formula & symmetry & case & theory & donor CTL below the CB minimum [eV] & Hi acceptor level above the VBM [eV] & distance of the deepest charge transition level from the closer band edge [eV] \\
\hline
alpha-BaCu2S2 & - & H at an interstitial site & r2SCAN, against HSE06's band edges & 1.17 & 1.16 & 0.92 \\
cubic Li3Bi & Fm-3m & H at an interstitial site & r2SCAN+rVV10, against HSE06's band edges & 0.73 & 0.08 & 0.08 \\
SbAsSe3 & P21/c & interstitial H & r2SCAN+rVV10, against HSE06's band edges & 0.72 & 1.04 & 0.72 \\
orthorhombic KSrSb & Pnma & H at an interstitial site & r2SCAN+rVV10, against HSE06's band edges & 1.01 & 1.04 & 1.01 \\